DFT results

| Crystal | Space group | Functional | Result |
|---|---|---|---|
| GaAlSe3 | P-3m1 | r2SCAN+rVV10 | heat of formation -0.82 eV per atom |
| HfOSe | P4/nmm | r2SCAN+rVV10 | magnetic moment per atom 0.00 Bohr magnetons per atom |